Zn2CrAl3O8 [R-3m]
functional: TASK
largest on-site spin moment: 2.890 μB

YRuO3 [Pnma], (100) surface, 5.8 Å film
functional: PBEsol
remark: doubtful
electron affinity: 4.12 eV

PbSn2ZnS4 [P1], Ga substituting for Zn, 1 in 4
functional: PET-OMat-S (machine-learned potential)
substitutional energy: 0.27 eV

YRuSn₃ [I4mm]
functional: PBEsol
atomic volume: 23.8 Å3/atom